Computed values

According to MACE-MPA-0 (machine-learned potential), CsInCdBr6 (cesium indium cadmium bromide) (space group No. 149) has a cell volume per atom of 41.8 Å3/atom.

At the hybrid DFT (HSE06) level, WSnCu6Se4S4 (space group No. 44) (+0.8% isotropic strain within the (010) plane) shows a calculated band-gap energy of 1.37 eV.

At the DFT (r2SCAN) level, TlK2AsI6 (space group No. 146) shows a hole effective mass (harmonic mean over directions) of 0.253 m_e.

At the DFT (r2SCAN) level, In4Ga3P7 (space group R3m) (remark: without LO-TO splitting) shows a highest-frequency Γ mode without LO–TO splitting of 378 1/cm.